crystal  functional  remark  reaction energy for dissociation at 0 K [eV]
gas-phase dissociation AlH3(OMe2)⁻ (in loosely held pieces) → AlH2(OMe2) + H⁻  ωB97M-V//ωB97X-D3(BJ)  not checked against measurements; the ion is at best metastable; a dipole-bound anion wouldn't show in this basis  2.55
gas-phase dissociation AlMe(NHMe)⁺ → Al(NHMe) + CH3⁺  ωB97M-V//ωB97X-D3(BJ)  not checked against measurements  5.14
the gas-phase dissociation Si(NH2)(NMe2)2⁻ → Si(NH2)(NMe2) + NMe2⁻  ωB97M-V//ωB97X-D3(BJ)  not checked against measurements  2.31
gas-phase dissociation LaMe2⁺ → LaMe + CH3⁺  ωB97M-V//ωB97X-D3(BJ)  not checked against measurements  7.14